Simulation summary

ZnPd2Zr3 (space group P4/mmm, no. 123) by r²SCAN → λ_dip (reflectance) 400 nm, reflectivity at the dip wavelength 32 %
Ir3DyB2 (space group P6/mmm, no. 191) by r²SCAN → Bader partial charge averaged over Dy sites 1.72 e, Bader partial charge averaged over Ir sites -0.60 e, Bader partial charge averaged over B sites 0.05 e